When Ir7Cd [Fm-3m] is calculated with HSE06 hybrid DFT (remark: without LO-TO splitting), the maximum zone-center phonon frequency (no LO-TO splitting) is 241 cm-1.
When CsK3SSe [R3m] is calculated with PET-OMAD-S (machine-learned potential), the mixing enthalpy with respect to R-3m Cs<sub>4</sub>SSe and R-3m K<sub>4</sub>SSe is 15.47 meV per atom.
When rhombohedral ordered Mg<sub>0.4</sub>Cd<sub>0.6</sub>Se<sub>0.2</sub>Te<sub>0.8</sub> [R3m] (+2.4% biaxial strain in the (10-10) plane) is calculated with PET-MAD-S 1.6 (machine-learned potential), the strain energy per atom is 6.970 meV per atom and the avg. in-plane stress (+ = tension) is 1.382 GPa.
When cubic RuSr<sub>2</sub>BO<sub>6</sub> [Fm-3m] is calculated with HSE06 hybrid DFT (remark: not the ground state), the highest spin moment of any atom is 1.730 Bohr magnetons.
We ran HSE06 hybrid DFT on tetragonal ordered ZnSe<sub>0.8</sub>Te<sub>0.2</sub> [I-4m2] (-2% biaxial strain in the (100) plane) (remark: without LO-TO splitting) and found that its maximum zone-center phonon frequency (no LO-TO splitting) is 240 cm-1.
When rhombohedral ordered In<sub>1.5</sub>Ga<sub>0.5</sub>Se<sub>3</sub> [R3] is calculated with DFT (PBEsol), the cell volume per atom is 24.3 A^3/atom.
When TlNbO3 [R3m] is calculated with r2SCAN meta-GGA, the cell volume per atom is 13.9 A^3/atom.
When rhombohedral ordered Mg<sub>0.25</sub>Cd<sub>0.75</sub>Se<sub>0.25</sub>Te<sub>0.75</sub> [R3m] is calculated with DFT-LDA, the cell volume per atom is 31.4 A^3/atom.
When MgCd2S3 [I-4m2] (+0.5% uniaxial strain along [001]) is calculated with DFT (PBEsol), the strain energy per atom is 0.033 meV per atom and the σ (uniaxial, tension positive) is 0.134 GPa.
When cubic AlW [Fd-3m] is calculated with PET-OMAD-S (machine-learned potential), the compression modulus is 200 GPa.
We ran DFT (PBEsol) on cubic InCu<sub>4</sub>Sc [F-43m] (+2.4% uniaxial strain along [001]) and found that its lowest ω<sub>opt</sub>(Γ) (< 0 if imaginary) is 101.6 cm-1.
We ran vdW-DF2 on tetragonal BSi<sub>2</sub>As [I-42d] and found that its calculated minimum direct energy gap is 0.431 eV.
We ran DFT-LDA on FeS [P4/nmm] (remark: without LO-TO splitting) and found that its maximum zone-center phonon frequency (no LO-TO splitting) is 437 cm-1.
We ran DFT (PBEsol) on SrAlPd2Ga [I-4m2] and found that its lowest ω<sub>opt</sub>(Γ) (< 0 if imaginary) is 98.68 cm-1, its 300 K lattice-scattering resistivity in the basal plane is 9.874 μΩ-cm, its e-ph resistivity at 300 K (I ∥ c) is 28.87 μΩ-cm, its dimensionless electron–phonon coupling λ<sub>el</sub>-ph is 0.405 and its conduction-electron mean free path at 300 K is 9.011 nm.
When trigonal SnHfSe<sub>3</sub>Te [P3m1] is calculated with LDA+SOC, the electronic density of states near the Fermi level (within about 0.2 eV) is 0.144 states/eV per atom.
When rhombohedral SnKP [R3m] is calculated with HSE06 hybrid DFT (remark: doubtful), the m<sub>e</sub>* is 0.32 m_0.
We ran DFT (PBEsol) on monoclinic Al<sub>2</sub>Ga<sub>2</sub>B<sub>2</sub>Sb<sub>3</sub>P<sub>3</sub> [C2] and found that its compression modulus is 81 GPa.
We ran PET-OMAD-S (machine-learned potential) on tetragonal Pt<sub>2</sub>BaAs<sub>2</sub> [I4/mmm] and found that its lowest ω<sub>opt</sub>(Γ) (< 0 if imaginary) is 80.73 cm-1.
We ran N12 on MgCu2SnSe3Te [Cm] and found that its lowest ω<sub>opt</sub>(Γ) (< 0 if imaginary) is 53.03 cm-1.
When monoclinic ordered Ga<sub>0.75</sub>Al<sub>0.25</sub>Sb<sub>0.25</sub>P<sub>0.75</sub> [Pm] is calculated with HSE06 hybrid DFT (remark: doubtful), the m<sub>e</sub>* is 0.21 m_0.
When C54 titanium disilicide [Fddd] (+2% biaxial strain in the (010) plane, other dimensions held) is calculated with MS2, the electronic density of states near the Fermi level (within about 0.2 eV) is 0.368 states/eV per atom.
We ran r2SCAN meta-GGA on rhombohedral CdPb<sub>3</sub>S<sub>2</sub>Se<sub>2</sub> [R3m] (+1.2% shear strain between [11-20] and [1-100]) and found that its lowest ω<sub>opt</sub>(Γ) (< 0 if imaginary) is 35.58 cm-1.
We ran DFT (PBEsol) on orthorhombic ordered Ga<sub>0.25</sub>In<sub>0.5</sub>Al<sub>0.25</sub>N [Cmmm] and found that its cell volume per atom is 11.1 A^3/atom.
We ran HISS+SOC on orthorhombic SnCu<sub>2</sub>La<sub>2</sub> [Immm] and found that its calculated VBM–CBM gap is 0.00 eV.